Calculated properties

With r2SCAN+rVV10, we obtain for the etch step (*Si)3Si(OH) + HCl(g) → (*Si)3SiCl + H2O(g) (HCl replacing OH) on OH-terminated Si(111) (one OH per top-layer Si) (1.15 nm² slab model) a length of the new Si-Cl bond in the product of 2.11 Å. Calculations on the etch step (*N)2SiF2 + HCl(g) → (*N)SiClF2 + *NH (HCl breaking the Si-N back bond; once the site has reacted with 1 HF; the site also has a dative bond to *NH) on amorphous Si3N4 substrate covered with NH2 at 4.3 per nm² and NH at 4.3 per nm² (at the Si that starts bonded to F at 1.64, F at 1.68, N at 1.86, N at 1.96 and N at 1.97 Å, whose 1.86 Å bond breaks, 1.16 nm² cell) with r2SCAN+rVV10 (remark: its edge-sharing tetrahedra may be unusually reactive; one patch of a glass that a learned potential made; one site of one small amorphous model; other bonds change too; the surface is metastable, as it has a lower form) yield a length of the new Si-Cl bond in the product of 2.03 Å and a length of the new N-H bond in the product of 1.02 Å. Calculations on the etch step (*CH2)2(*O)SiF + HCl(g) → (*CH2)2SiClF + *OH (HCl breaking the Si-O back bond; CH2 in place of two of the site's O neighbours) on α-cristobalite SiO2(101) surface with 4.9 single silanols/nm² (1.63 nm² slab model) with r2SCAN+rVV10 yield a length of the new Si-Cl bond in the product of 2.09 Å and a length of the new O-H bond in the product of 0.97 Å. With r2SCAN+rVV10, we obtain for the reaction Si-H* + HfCl4 → Si-Cl* + HfHCl3 on H-terminated Si0.5Ge0.5(100)-(2×1) (one H per dimer atom) (slab cell with a surface area of 1.22 nm²) (remark: one random arrangement of the alloy) a length of the new Si-Cl bond in the product of 2.08 Å.